Ir(acac)3 adsorbed on Ir(111) precovered with 1.2 acac per nm², 1.61 nm² cell, acac: acetylacetonate by optB88-vdW//rev-vdW-DF2 (remark: the same calculation in rev-vdW-DF2 missed its lab check on clean surfaces) => chemisorption or physisorption energy (negative if bound) -1.82 eV, adsorption energy relative to that on the clean surface (positive = destabilized) 0.40 eV